[r2SCAN] BaCa2Ga2Al3 [P63/mmc]: unscreened plasma energy of free electrons = 2.82 eV, least unscreened plasma energy over polarisations = 2.19 eV, lowest plasmon = 11.67 eV, sunlight absorbed by an opaque piece = 43 %, daylight through a 10 nm film = 22 %, width of hyperbolic range = 0.00 eV
[r2SCAN] ScPd8Bi2 [C2/m]: unscreened plasma energy of free electrons = 3.38 eV, least unscreened plasma energy over polarisations = 2.96 eV, plasmonic quality −ε1/ε2 at 633 nm = 0.15, sunlight absorbed by an opaque piece = 39 %, daylight through a 10 nm film = 21 %, width of hyperbolic range = 0.00 eV
[r2SCAN] La7Sn3C2 [Cmmm]: unscreened plasma energy of free electrons = 1.91 eV, least unscreened plasma energy over polarisations = 1.85 eV, lowest plasmon = 11.93 eV, sunlight absorbed by an opaque piece = 52 %, daylight through a 10 nm film = 27 %, width of hyperbolic range = 0.00 eV
[r2SCAN] V3WMo [C2/m]: unscreened plasma energy of free electrons = 5.47 eV, least unscreened plasma energy over polarisations = 5.20 eV, lowest plasmon = 11.01 eV, plasmonic quality −ε1/ε2 at 633 nm = 0.04, sunlight absorbed by an opaque piece = 34 %, daylight through a 10 nm film = 16 %
[r2SCAN] ScRuPdAl [F-43m]: unscreened plasma energy of free electrons = 2.77 eV, sunlight absorbed by an opaque piece = 44 %, daylight through a 10 nm film = 32 %, mean interband ε2 from 800 to 2500 nm = 49
[r2SCAN] Sc4SeS3 [Pm-3m]: unscreened plasma energy of free electrons = 6.34 eV, lowest plasmon = 2.75 eV, width of clear window above plasmon = 0.76 eV, plasmonic quality −ε1/ε2 at 633 nm = 2.2, sunlight absorbed by an opaque piece = 28 %, daylight through a 10 nm film = 78 %
[r2SCAN] NbNi15Sn4 [P4/mmm]: unscreened plasma energy of free electrons = 1.88 eV, least unscreened plasma energy over polarisations = 1.36 eV, lowest plasmon = 16.42 eV, plasmonic quality −ε1/ε2 at 633 nm = 0.42, sunlight absorbed by an opaque piece = 36 %, daylight through a 10 nm film = 23 %
[r2SCAN] Ti2Au6Al [P42/mnm]: unscreened plasma energy of free electrons = 3.11 eV, least unscreened plasma energy over polarisations = 2.85 eV, lowest plasmon = 10.98 eV, sunlight absorbed by an opaque piece = 46 %, daylight through a 10 nm film = 31 %, width of hyperbolic range = 0.00 eV